First-principles data

Q: What does DFT-HSE06 give for InOCl (space group Pmmn, No. 59)?
A: The computed lowest direct band-gap energy E$_{dir}$ is 4.119 eV.

Q: What does DFT-PBEsol give for ordered Sn$_{0.5}$Ge$_{0.25}$Si$_{0.25}$ (space group R3m, No. 160)?
A: The minimum optical phonon frequency ω$_{min}$ at the Γ point (imaginary modes negative) is 43.29 cm⁻¹.

Task: estimate the DFT-r2SCAN result for C15 HfNi2 (space group Fd-3m).
Answer: enthalpy of formation -0.47 eV atom⁻¹

Task: estimate the optB88-vdW result for the I$_\text{S}$ defect (site 3 of 4) in NbW$_2$S$_4$Se$_2$ (space group Cm, No. 8) (1 out of 12) (remark: doubtful: it includes the strain energy of another functional's geometry).
Answer: ΔE$_{sub}$ 1.32 eV

Task: estimate the DFT-PBEsol result for a (1 0 0)-oriented surface of Ag$_2$CuSn (space group Pmn2$_1$, No. 31) (4.6 Å thick).
Answer: density of states N(E) averaged over approximately E$_F$ ± 0.2 eV 0.496 states/eV per atom

Task: estimate the PET-MAD-S 1.6+D3(BJ) (machine-learned potential) result for the neutral Va$_\text{Se}$ defect in Sn$_2$GeSe$_6$ (space group P$\bar{3}$1m, No. 162) (pure-element reservoirs, 27-atom supercell).
Answer: formation energy 1.07 eV

Q: What does DFT-r2SCAN give for a film, in (110) orientation, of AgCuAl$_2$ (thickness: approx. 8 Å)?
A: The computed E$_{gap}$ is 0.00 eV.

Task: estimate the DFT-PBE result for N substituting for O (next to 2 Nb) in Ba2FeNbO6 (space group P4/mmm) (16.7% N).
Answer: density of states N(E) averaged over approximately E$_F$ ± 0.4 eV 0.289 states/eV per atom, spin polarization near the Fermi level -22.42 %, total spin magnetic moment of the cell 3.432 μB and maximum site-projected spin moment 2.818 μB

Q: What does MS2 give for the (0001) surface of hcp Ru (space group P63/mmc) (8.5 Å film)?
A: The density of states N(E) averaged over approximately E$_F$ ± 0.2 eV is 1.180 states/eV per atom.

Task: estimate the DFT-PBE result for ordered Ba$_{0.5}$Sr$_{0.5}$Hf$_{0.5}$Zr$_{0.5}$O$_3$ (space group C2/c, No. 15).
Answer: enthalpy of formation -3.35 eV atom⁻¹

Q: What does DFT-PBE give for the Cr$_\text{V}$ defect in Ti$_3$V$_2$Si$_3$ (space group P6$_3$/mcm, No. 193) (1 out of 8) (remark: doubtful: it includes the strain energy of another functional's geometry)?
A: The ΔE$_{sub}$ is 0.40 eV.

Task: estimate the revTPSS result for the N$_\text{C}$ defect (site 1 of 6) in NbSiC$_2$ (space group P3m1, No. 156) (16.7% N doping).
Answer: density of states N(E) averaged over approximately E$_F$ ± 0.4 eV 0.392 states/eV per atom